Simulation summary

the gas-phase dissociation GaH(OiPr)⁺ → GaH⁺ + OiPr | ωB97M-V//ωB97X-D3(BJ) (remark: not checked against measurements) | 0 K dissociation energy: 3.97 eV
gas-phase dissociation Al(nBu)Cl2⁻ → Al(nBu)Cl + Cl⁻ | ωB97M-V//ωB97X-D3(BJ) (remark: not checked against measurements) | 0 K dissociation energy: 2.30 eV
unimolecular decomposition ReO3Br⁻ → O⁻ + ReO2Br in vacuum | ωB97M-V//ωB97X-D3(BJ) (remark: not checked against measurements) | 0 K dissociation energy: 6.36 eV
AsFBr2⁻(g) → AsFBr⁻(g) + Br(g) | ωB97M-V//ωB97X-D3(BJ) (remark: not checked against measurements; a ground state's spin is unsure) | 0 K dissociation energy: 2.88 eV
gas-phase dissociation Al(allyl)Me2⁻ → Al(allyl)Me + CH3⁻ | ωB97M-V//ωB97X-D3(BJ) (remark: not checked against measurements; the ion is at best metastable) | 0 K dissociation energy: 3.39 eV
the gas-phase dissociation TiF4(NCMe)⁺ (rearranged) → TiF3(NCMe) + F⁺, NCMe: acetonitrile | ωB97M-V//ωB97X-D3(BJ) (remark: not checked against measurements) | 0 K dissociation energy: 11.71 eV
dissociation of gas-phase RuO2(OH)⁺ into RuO(OH)⁺ and O | ωB97M-V//ωB97X-D3(BJ) (remark: not checked against measurements; unsure, as CCSD(T) disagrees) | 0 K dissociation energy: 2.61 eV
gas-phase dissociation Sn(OH)(acac)⁺ → Sn(OH) + acac⁺ (rearranged), acac: acetylacetonato | ωB97M-V//ωB97X-D3(BJ) (remark: not checked against measurements) | 0 K dissociation energy: 4.09 eV